First-principles data

formula, system, method, result
"surface reaction of adsorbed H2O with adsorbed Cl, giving adsorbed HCl and OH, on the Al-terminated (110) face of D0₂₃-type ZrAl3", -, rev-vdW-DF2, "length of the breaking O-H bond in the transition state 1.35 Å; forming H-Cl bond distance at the TS 1.49 Å; abs(ν_imag) at the TS, rigid slab 378 cm⁻¹; Bader charge on the adsorbate in the transition state (net) -0.95 e; ΔZPE‡ (forward) -0.13 eV"
conversion of adsorbed H2O to adsorbed OH plus adsorbed hydrogen on Ru(0001) covered beforehand by 1.3 DMBD per nm², "1.59 nm² cell, dmbd: 2,3-dimethylbutadiene", rev-vdW-DF2, "length of the breaking O-H bond in the transition state 1.44 Å; abs(ν_imag) at the TS, rigid slab 1166 cm⁻¹; Bader charge on the adsorbate in the transition state (net) -0.39 e; ΔZPE‡ (forward) -0.20 eV"
elementary step CH3OH* → CH3O* + H* on C6H6-covered Mo(321) with 1.2 preadsorbed C6H6 per nm², slab area 1.67 × 10⁻¹⁴ cm² per cell, rev-vdW-DF2, "length of the breaking O-H bond in the transition state 1.29 Å; abs(ν_imag) at the TS, rigid slab 1375 cm⁻¹; Bader charge on the adsorbate in the transition state (net) -0.44 e; ΔZPE‡ (forward) -0.20 eV"